crystal, space group, case, theory, remark, substitution energy [eV]
TiNb2Ga4, "I4/mmm, No. 139", "W-on-Ti substitution, 1 out of 4", mBEEF, doubtful: it includes the strain energy of another functional's geometry, 2.8
Ni5GeSi, "P4/mmm, No. 123", "Sn-on-Ge substitution, 1 out of 4", mBEEF, doubtful: it includes the strain energy of another functional's geometry, 0.5
orthorhombic Sb2S3, -, "Si-on-Sb substitution (3-fold site), 1 out of 16", DFT (LDA), doubtful: it includes the strain energy of another functional's geometry, 0.5
Mg2Pt6B, "Fm-3m, No. 225", "Cd-on-Mg substitution, 1 out of 8", r²SCAN+SOC, doubtful: it includes the strain energy of another functional's geometry, 1.4
trirutile Ta2VO6, -, "Cl-on-O substitution (site 2 of 2), 1 out of 24", DFT-PBEsol, not the ground state, 4.0
Ti6CuAl5, Cmmm, "Nb substituting for Ti (next to 6 Al, 2 Cu and 4 Ti), 1 in 18", DFT-HSE06, doubtful: it includes the strain energy of another functional's geometry, -0.1
Ba2Mg4In3Ga, "C222, No. 21", "Au-on-In substitution (4-fold site), 1 out of 9", PET-OMat-S (machine-learned potential), -, -0.8
TiNi7, "Fm-3m, No. 225", "vanadium-on-Ti substitution, 1 out of 4", SevenNet-l3i5 (machine-learned potential), -, 0.8